Computed values

[LAK on r2SCAN geometries] amorphous InGaZnO4, O atom (bonded to 1 Ga and 3 Zn; 3.24 Å from the defect) at an O vacancy holding two H (charge +2; as one H on metal and a hydroxyl; the missing O was bonded to 3 In and 1 Zn; nearest metals In at 2.0 Å, In at 2.3 Å, In at 2.4 Å, Zn at 2.4 Å and Zn at 3.0 Å) (remark: such values missed their lab check; a learned potential made the glass): quadrupole coupling C_Q of ¹⁷O = -2.24 MHz